Simulation summary

Crystal & Symmetry & System & Theory & Remark & Result \\
\hline
BO* → B* + O* on Ni-terminated δ-Ni$_{2}$Si(100) (b < a < c setting) & - & - & optB88-vdW//rev-vdW-DF2 & the same calculation in rev-vdW-DF2 missed its lab check & E$_{a}$ from the adsorbed reactant 2.13 eV \\
amorphous Ta3N5 & - & reaction Ta-N + H2O → Ta-OH + H-N of one molecule with one Ta-N bond, at one 1.93 Å bond picked for a low transition state and for a low product, with the attacked Ta bonded to 6 N, and the leaving N to 2 Ta at an angle of 145° to the bond & r2SCAN+rVV10 & barely checked against measurements; a learned potential made the glass; other bonds change too; probably about 0.2 eV too low, to judge by coupled cluster on molecules; the search is unsure in glasses with a metal; the attacked bond doesn't fully break & ΔE‡ (relative to the separated gas molecule and glass) -0.44 eV \\
free pair of neutral helium and lead atoms & - & lowest electronic state found & scalar-relativistic r2SCAN & - & ε$_{HOMO}$(R = 1.4 Å) -4.38 eV; ε$_{HOMO}$(R = 1.5 Å) -4.32 eV; ε$_{HOMO}$(R = 1.6 Å) -4.26 eV; ε$_{HOMO}$(R = 1.8 Å) -4.20 eV; ε$_{HOMO}$(R = 2 Å) -4.18 eV; ε$_{HOMO}$(R = 2.2 Å) -4.17 eV \\
Ta(HCl)(NH$_{2}$)Cl_ad on N-term. ε-TaN(10$\bar{1}$1) & - & - & r2SCAN+rVV10//rev-vdW-DF2 & the same calculation in rev-vdW-DF2 missed its lab check; some starts fell apart, so it may be short-lived & formation energy (reference phases: Ta(s), HCl(g), NH$_{3}$(g), H$_{2}$(g)) -3.87 eV \\
MFM capacitor at 0 V (ferroelectric: Pca21 ZrO$_{2}$ (111), both electrodes: Mo (111)) & - & 6 cation planes thick, bcc Mo strained to fit the film, abrupt single-domain model, polarization counted from cubic fluorite, planes counted from the interface that the polarization points away from & r2SCAN+rVV10 & not checked against measurements; the electrode is strained by up to 6.8% & out-of-plane polar off-centering of cations relative to anions in cation plane 1 0.19 Å; out-of-plane polar off-centering of cations relative to anions in cation plane 2 0.20 Å; out-of-plane polar off-centering of cations relative to anions in cation plane 3 0.19 Å; out-of-plane polar off-centering of cations relative to anions in cation plane 4 0.19 Å; out-of-plane polar off-centering of cations relative to anions in cation plane 5 0.20 Å; out-of-plane polar off-centering of cations relative to anions in cation plane 6 0.26 Å \\
scission of chemisorbed C$_{2}$H$_{5}$ into adsorbed CH$_{3}$ and adsorbed CH$_{2}$ on CsCl-type RuSi(110) with Ru/Si termination & - & - & r2SCAN+rVV10//rev-vdW-DF2 & the same calculation in rev-vdW-DF2 missed its lab check & E$_{a}$ from the adsorbed reactant 1.70 eV \\
an O vacancy near the interface of HfO2 on Si(001) & - & 4.2 Å into the amorphous HfO2 from interface 2, the lower (001) face of Si against HfO2, at a site bonded to 3 Hf, Fermi level at the VBM of Si, against O2 molecules & HISS & one site in one model; not checked against measurements & ΔH$_{f}$ (q = +1) 5.87 eV; ΔH$_{f}$ (q = 0) 7.01 eV \\
gaseous InH(NH2)2 & - & name: diamidohydridoindium & ωB97M-V without VV10//ωB97X-D3(BJ) & not checked against measurements & orientationally averaged static electronic polarizability 8.39 Å³ \\
perovskite SrTiO3 with 4 Sn for Ti in 8 formula units & - & one quasi-random cell, stress-free & HSE06 on r2SCAN+rVV10 geometries & not checked against measurements & ΔE$_{f}$ w.r.t. 0.5 SrTiO$_{3}$ + 0.5 SrSnO$_{3}$ (both perovskite) 45.5 meV per formula unit \\
reaction Rh(acac)(CO)2* + O* → Rh(CO)2* + CH3C(O)2CHC(CH3)O* on Rh(211) & - & acac: acetylacetonate & rev-vdW-DF2 & this method puts whole depositions too far uphill & ΔE$_{r}$ (each adsorbed species calculated separately) 0.53 eV \\
gas-phase ion-pair dissociation e⁻ + VH$_{2}$ → VH⁺ + H⁻ + e⁻ & - & - & PBE0-D3(BJ)//ωB97X-D3(BJ) & not checked against measurements & 0 K thermochemical limit for the reaction 8.86 eV \\
Sr$_{3}$Ag$_{2}$ & R$\bar{3}$, no. 148 & r2SCAN structure & PBEsol + Boltzmann transport with a constant mean free path & the same calculation in r2SCAN missed its lab check & 295 K ordinary Hall coeff. (low field, B along a, − for electrons, + for holes) 0.432 ×10⁻¹⁰ m³/C; ordinary Hall coefficient R$_{0}$ in the low-field limit (T = 295 K, H ∥ c, negative for electrons) -1.28 ×10⁻¹⁰ m³/C; ordinary ⟨R$_{H}$⟩ (295 K, B → 0, orientation average) -0.139 ×10⁻¹⁰ m³/C \\
alpha-quartz silica & P3$_{2}$21, no. 154 & C replacing O, charge +1, spin 1/2, about C1 symmetry, nucleus: O with 2 Si at 1.61 Å, 2.84 Å from the atom with the most spin & HSE & this charge is never the stable one & isotropic ¹⁷O HFCC -9.52 MHz; oxygen-17 anisotropic hyperfine constant b, defined by A∥ = a + 2b -3.79 MHz; C$_{Q}$(¹⁷O) -5.29 MHz; EFG asymmetry parameter η 0.21; Voronoi spin population of the atom 0.022 electrons; s-orbital spin population in the atom's PAW sphere 0.001 electrons \\
adsorbed O$_{2}$ on clean MgO(100) & - & coverage 0.71 per nm², intact & RPBE-D3//r2SCAN+rVV10 & not checked against measurements & adsorption energy E$_{ads}$ (negative = exothermic) -0.09 eV \\
indium gallium oxide (amorphous, 1 In per 1 Ga) & - & Ga atom (bonded to 4 O; 3.67 Å from the defect) at interstitial H (charge +1; as a hydroxyl; nearest metals In at 2.7 Å, In at 2.7 Å, Ga at 2.8 Å, In at 2.8 Å and In at 2.9 Å) & HSE06 on r2SCAN geometries & such values missed their lab check; a learned potential made the glass; includes a lasting rearrangement of the glass & ⁷¹Ga quadrupole coupling C_Q (eQV_zz/h) -12.5 MHz \\
Si vacancy near the interface of SiO2 on 4H-SiC(11-20) & - & 5.3 Å into the 4H-SiC from interface 2, at a site bonded to 4 C & r²SCAN & one site in one model; the defect moves or rebonds away from this site; the same calculation in HSE06 missed its lab check & +2/+1 trap level above the valence band edge of 4H-SiC 0.89 eV; +1/0 trap level above the valence band edge of 4H-SiC 1.51 eV; 0/-1 trap level above the valence band edge of 4H-SiC 1.20 eV \\